Computed values

When a Zn atom (bonded to 4 O; to 3 O without the defect; 2.53 Å from the defect) at interstitial H (charge -1; as a hydroxyl; nearest metals Zn at 2.2 Å, In at 2.4 Å, Zn at 2.5 Å, In at 2.6 Å and Zn at 2.6 Å) in amorphous oxide of In and Zn in the atomic ratio 1:3 is calculated with r2SCAN (remark: not checked against measurements; a learned potential made the glass; it may ionize in a larger cell; metals trap two of the electrons, and in HSE06 such forms are almost never as stable as charge +1; includes a lasting rearrangement of the glass; without the cell's charged background, about 0.2 eV higher per unit of positive charge; with the core hole its sign may differ), the ΔEB(Zn 1s, initial state) with respect to the pristine-film Zn average is 0.25 eV and the initial-state ΔBE(Zn 1s) vs. the same atom without the defect is -0.17 eV.

When a Zn atom (bonded to 4 O; 3.45 Å from the defect) at an O vacancy holding one H (charge -1; as H on metal; the missing O was bonded to 2 In, 1 Ga and 1 Zn; nearest metals In at 1.3 Å, In at 2.1 Å, Ga at 2.3 Å, Zn at 2.7 Å and Ga at 3.4 Å) in amorphous InGaZnO4 (cooled at 3 K/ps) is calculated with r2SCAN (remark: not checked against measurements; a learned potential made the glass; metals trap two of the electrons, and in HSE06 such forms are almost never as stable as charge +1; without the cell's charged background, about 0.2 eV higher per unit of positive charge; with the core hole its sign may differ), the ΔEB(Zn 1s, initial state) with respect to the pristine-film Zn average is 0.14 eV and the initial-state ΔBE(Zn 1s) vs. the same atom without the defect is -0.01 eV.

When a Zn atom (bonded to 4 O; 2.22 Å from the defect) at an O vacancy (charge +2; the missing O was bonded to 1 Ga and 3 Zn; nearest metals Zn at 2.1 Å, Zn at 2.2 Å, Zn at 2.3 Å, Ga at 2.4 Å and Zn at 3.5 Å) in amorphous oxide of Ga and Zn in the atomic ratio 1:5 is calculated with r2SCAN (remark: not checked against measurements; a learned potential made the glass; includes a lasting rearrangement of the glass; without the cell's charged background, about 0.2 eV higher per unit of positive charge; with the core hole its sign may differ), the ΔEB(Zn 1s, initial state) with respect to the pristine-film Zn average is -0.02 eV and the initial-state ΔBE(Zn 1s) vs. the same atom without the defect is 0.57 eV.

We ran r2SCAN on a Zn atom (bonded to 5 O; 3.47 Å from the defect) at an O vacancy (charge +2; the missing O was bonded to 2 In and 1 Ga; nearest metals Ga at 2.4 Å, In at 2.6 Å, Ga at 3.2 Å, In at 3.3 Å and Zn at 3.4 Å) in non-crystalline In–Ga–Zn oxide with [In]:[Ga]:[Zn] = 3:1:2 (remark: not checked against measurements; a learned potential made the glass; without the cell's charged background, about 0.2 eV higher per unit of positive charge; with the core hole its sign may differ) and found that its ΔEB(Zn 1s, initial state) with respect to the pristine-film Zn average is 0.06 eV and its initial-state ΔBE(Zn 1s) vs. the same atom without the defect is 0.17 eV.

We ran r2SCAN on a Zn atom (bonded to 5 O; 3.85 Å from the defect) at an O vacancy (charge +2; the missing O was bonded to 3 Ga; nearest metals Ga at 2.3 Å, Ga at 2.3 Å, Ga at 2.6 Å, Ga at 2.8 Å and Ga at 3.5 Å) in amorphous oxide of Ga and Zn in the atomic ratio 5:1 (remark: not checked against measurements; a learned potential made the glass; without the cell's charged background, about 0.2 eV higher per unit of positive charge; with the core hole its sign may differ) and found that its ΔEB(Zn 1s, initial state) with respect to the pristine-film Zn average is -0.78 eV and its initial-state ΔBE(Zn 1s) vs. the same atom without the defect is -0.33 eV.

We ran r2SCAN on a Zn atom (bonded to 4 O; 3.16 Å from the defect) at an O vacancy (charge +2; the missing O was bonded to 2 In and 1 Zn; nearest metals In at 2.2 Å, Zn at 2.4 Å, In at 2.4 Å, In at 3.1 Å and Zn at 3.2 Å) in non-crystalline In–Ga–Zn oxide with [In]:[Ga]:[Zn] = 2:1:1 (remark: not checked against measurements; a learned potential made the glass; without the cell's charged background, about 0.2 eV higher per unit of positive charge; with the core hole its sign may differ) and found that its ΔEB(Zn 1s, initial state) with respect to the pristine-film Zn average is 0.52 eV and its initial-state ΔBE(Zn 1s) vs. the same atom without the defect is 0.00 eV.

When a Zn atom (bonded to 3 O; 2.61 Å from the defect) at interstitial H (charge -1; as a hydroxyl; nearest metals In at 2.6 Å, Zn at 2.6 Å, In at 2.7 Å, Zn at 2.7 Å and In at 2.8 Å) in non-crystalline In–Ga–Zn oxide with [In]:[Ga]:[Zn] = 5:1:6 is calculated with r2SCAN (remark: not checked against measurements; a learned potential made the glass; the structure isn't a minimum in HSE06; it may ionize in a larger cell; metals trap two of the electrons, and in HSE06 such forms are almost never as stable as charge +1; without the cell's charged background, about 0.2 eV higher per unit of positive charge; with the core hole its sign may differ), the ΔEB(Zn 1s, initial state) with respect to the pristine-film Zn average is 0.70 eV and the initial-state ΔBE(Zn 1s) vs. the same atom without the defect is 0.09 eV.

When a Zn atom (bonded to 4 O; 3.94 Å from the defect) at an O vacancy holding one H (charge -1; as H on metal; the missing O was bonded to 1 In, 2 Ga and 1 Zn; nearest metals Ga at 1.3 Å, In at 1.7 Å, Zn at 2.7 Å, Ga at 3.1 Å and Zn at 3.3 Å) in non-crystalline In–Ga–Zn oxide with [In]:[Ga]:[Zn] = 2:1:3 is calculated with r2SCAN (remark: not checked against measurements; a learned potential made the glass; metals trap two of the electrons, and in HSE06 such forms are almost never as stable as charge +1; without the cell's charged background, about 0.2 eV higher per unit of positive charge; with the core hole its sign may differ), the ΔEB(Zn 1s, initial state) with respect to the pristine-film Zn average is -0.17 eV and the initial-state ΔBE(Zn 1s) vs. the same atom without the defect is -0.02 eV.